Relaxed structures from a DFT study of a recoiling Ga atom in GaSb (F-43m); bonded to 4 Sb, 144-atom cell at 0 K, 38° from pointing at a bonded neighbour, on a line that passes 0.2 Å from the Ga atom 4.3 Å ahead

They can include metastable forms, forms that only their symmetry keeps from distorting, and reference structures, such as a clean host or a free molecule. Many lattices were held, and may come from another functional. Learned potentials proposed many of the starting structures, and made any amorphous part.

A supercell after a recoil (72 Ga and 72 Sb atoms), relaxed in r2SCAN:
144
Lattice="12.2667 -9.2 -9.2 12.2667 -9.2 9.2 -12.2667 -9.2 9.2" pbc="T T T"
Sb 10.791 -10.681 -7.655
Ga 12.322 -12.22 -6.113
Ga 9.237 -9.145 -6.143
Sb 10.781 -13.75 -4.587
Sb 7.716 -10.674 -4.594
Sb 13.869 -10.702 -4.57
Sb 16.885 -13.793 -4.549
Ga 6.18 -15.293 -3.075
Ga 12.332 -15.271 -3.054
Ga 9.248 -12.213 -3.06
Ga 6.171 -9.143 -3.078
Ga 18.529 -15.237 -3.001
Ga 15.456 -12.158 -2.986
Sb 4.651 -16.834 -1.544
Sb 10.776 -16.806 -1.543
Sb 16.919 -16.795 -1.542
Sb 7.705 -13.75 -1.539
Sb 13.884 -13.749 -1.522
Sb 4.651 -10.683 -1.53
Sb 10.79 -10.691 -1.526
Sb 7.708 -7.623 -1.542
Sb 4.643 -4.549 -1.537
Ga 6.182 -18.367 -0.011
Ga 0.027 -18.339 -0.009
Ga 12.317 -18.328 -0.012
Ga 18.445 -18.329 0
Ga 3.123 -15.307 0.003
Ga 9.243 -15.28 -0.009
Ga 15.466 -15.218 0.047
Ga 6.181 -12.219 0.004
Ga 12.347 -12.214 0
Ga 3.125 -9.157 0.013
Ga 9.246 -9.155 -0.009
Ga 0.038 -6.102 0.014
Ga 6.17 -6.097 -0.008
Ga 3.09 -3.03 -0.006
Ga 0.102 -12.334 0.113
Sb 17.106 -13.596 1.367
Sb 4.625 -19.887 1.519
Sb 10.796 -19.895 1.515
Sb 16.915 -19.884 1.526
Sb 1.566 -16.819 1.534
Sb 7.7 -16.814 1.522
Sb 13.878 -16.809 1.519
Sb 19.972 -16.799 1.541
Sb 4.645 -13.755 1.534
Sb 10.775 -13.741 1.521
Sb 7.712 -10.681 1.534
Sb 13.891 -10.686 1.522
Sb 1.571 -4.563 1.548
Sb -1.554 -13.788 1.56
Sb 1.596 -10.687 1.558
Sb -1.5 -7.632 1.554
Sb 4.645 -7.618 1.552
Ga 9.212 -18.394 3.016
Ga 12.373 -15.231 3.016
Ga 18.382 -15.237 3.008
Ga 15.47 -12.255 2.989
Ga -3.125 -12.165 2.997
Ga 12.29 -21.432 3.083
Ga 18.441 -21.405 3.083
Ga 3.09 -18.363 3.068
Ga 15.384 -18.355 3.063
Ga 0.027 -15.294 3.074
Ga 6.17 -15.293 3.072
Ga 3.124 -12.226 3.088
Ga 9.243 -12.217 3.065
Ga 0.028 -9.173 3.083
Ga 6.186 -9.149 3.079
Ga -3.02 -6.089 3.088
Ga 3.1 -6.098 3.087
Sb 10.759 -22.972 4.622
Sb 16.907 -22.957 4.603
Sb 7.623 -19.978 4.56
Sb 13.861 -19.911 4.591
Sb -1.493 -16.831 4.606
Sb 4.623 -16.82 4.591
Sb 10.795 -16.811 4.588
Sb 16.91 -16.81 4.585
Sb -4.569 -13.763 4.575
Sb 1.563 -13.75 4.599
Sb 7.694 -13.743 4.597
Sb 13.887 -13.733 4.584
Sb -1.531 -10.708 4.575
Sb 4.651 -10.68 4.614
Sb 10.788 -10.693 4.587
Sb -4.562 -7.629 4.591
Sb 1.563 -7.633 4.606
Sb 7.711 -7.615 4.612
Ga 12.3 -24.507 6.139
Ga 15.387 -21.425 6.148
Ga 0.054 -18.36 6.135
Ga -3.035 -15.285 6.117
Ga 3.093 -15.29 6.131
Ga 15.385 -15.287 6.125
Ga -6.089 -12.225 6.112
Ga 0.023 -12.214 6.12
Ga 12.329 -12.212 6.118
Ga -3.021 -9.151 6.123
Ga 9.253 -9.156 6.121
Ga 3.117 -9.14 6.143
Ga 9.152 -21.561 6.221
Ga 6.023 -18.412 6.199
Ga 9.176 -18.4 6.211
Ga 12.365 -18.394 6.167
Ga 9.212 -15.233 6.174
Ga 6.18 -12.207 6.153
Sb 10.745 -26.005 7.67
Sb 13.856 -22.982 7.663
Sb 1.592 -16.836 7.672
Sb 13.862 -16.816 7.684
Sb -1.49 -13.765 7.654
Sb 4.611 -13.73 7.666
Sb 10.8 -13.74 7.677
Sb -4.551 -10.695 7.656
Sb 1.565 -10.673 7.655
Sb 7.719 -10.676 7.675
Sb 13.841 -10.678 7.663
Sb 10.819 -19.977 7.756
Sb 7.61 -16.761 7.759
Sb 7.46 -22.785 7.893
Sb 4.835 -20.082 7.881
Ga 9.149 -24.431 9.128
Ga 3.185 -18.408 9.126
Ga 0.05 -15.297 9.193
Ga -3.018 -12.226 9.185
Ga 3.08 -12.204 9.211
Ga 9.254 -12.207 9.208
Ga 9.155 -18.423 9.346
Ga 6.058 -15.21 9.317
Sb 7.469 -20.096 10.55
Sb -1.48 -16.832 10.726
Sb -4.541 -13.775 10.717
Sb 1.562 -13.757 10.744
Sb 4.607 -16.853 10.779
Sb 7.723 -13.734 10.759
Ga 0.064 -18.371 12.247
Ga 6.258 -18.41 12.204
Ga -6.194 -12.332 12.208
Ga -3.015 -15.308 12.269
Ga 3.091 -15.29 12.285
Sb 4.664 -19.882 13.772
Sb 1.567 -16.832 13.807
Ga 3.123 -18.368 15.317
